crystal  space group  system  method  remark  result
NbSSe₃W  P3m1  -  optPBE-vdW  -  DOS within ~0.2 eV of EF 0.482 states/eV per atom; VRH shear modulus G 24.58 GPa; Hill-averaged Young's modulus 61.90 GPa; single-crystal elastic constant C11 158.5 GPa; single-crystal elastic constant C12 46.19 GPa; single-crystal elastic constant C13 8.35 GPa
AuCs₃K₂Sb₂  R3̄m  (0001) biaxial strain, ε = +2.4%  optB88-vdW  -  atomic volume 43.5 Å³/atom
Au₂Sb₂Sn  R3̄m  -  HLE17  -  DOS within ~0.2 eV of EF 0.459 states/eV per atom
HfN₄Nb₃  I4/mmm  -  MACE-MPA-0 (machine-learned potential)  -  E_f -1.15 eV per atom
HgMg₂O₆Zn₃  C2  -  MACE-MPA-0 (machine-learned potential)  -  E_f -1.64 eV per atom
AgGe₂SrZn  I4̄m2  -  AM05  doubtful: it includes the strain energy of another functional's geometry  E_f -0.38 eV per atom
RhSc₅  C2/m  -  HSE06  -  E_f -0.40 eV per atom
GaInO₄Zn  R3m  (0001) biaxial strain, ε = -2%  vdW-DF3-opt2  -  atomic volume 11.6 Å³/atom
NbSbP2O10  P4mm  +0.8% biaxial strain in the (001) plane  PBEsol  doubtful  average high-frequency dielectric constant 4.129; n∞ (orientational average) 2.032; double refraction (ne − no) 0.001
NaCu3Se2  P-3m1  -  PBEsol  -  wavenumber of the lowest-lying optical phonon at the Brillouin zone centre (negative if imaginary) 33.73 cm⁻¹
BeSb₄Si₂Zn  I4̄  -  PBEsol  -  compression modulus 59 GPa
AgCu₃  P6̄m2  -  WC  without LO-TO splitting  highest optical phonon frequency at Γ 247 cm⁻¹
Ba4CuAu3  P-6m2  -  r2SCAN+SOC  -  E_f -0.54 eV per atom
AlMoN₂  P3m1  -  PBEsol  -  DOS within ~0.2 eV of EF 0.738 states/eV per atom; mean carrier speed at the Fermi energy 2.351 10⁵ m/s; VRH shear modulus G 78.24 GPa; Hill-averaged Young's modulus 210.4 GPa; single-crystal elastic constant C11 304.0 GPa; single-crystal elastic constant C12 148.6 GPa
Cd₂Mg₂S₃Se  C2  -  PBEsol  -  harmonic average of the effective mass of holes over crystal directions 0.496 m_0; VRH shear modulus G 17.01 GPa; Hill-averaged Young's modulus 46.39 GPa; Poisson's ratio (Voigt–Reuss–Hill average) 0.363; longitudinal wave velocity of the polycrystalline aggregate 4.557 km/s
BiKSSe  R3m  -  r2SCAN  doubtful  harmonic average of the effective mass of holes over crystal directions 1.681 m_0